According to ωB97M-V//ωB97X-D3(BJ), gaseous AlMe3(AsH3) (name: (arsine)trimethylaluminium) has an As 4p component of the MO hosting the attached electron after dissociation of the anion of 68 %, a H 1s component of the MO hosting the attached electron after dissociation of the anion of 18 %, an Al 3p component of the MO hosting the attached electron after dissociation of the anion of 6 % and a square root of the mean-square radius of the fragmented anion's excess-electron orbital of 2.2 Å.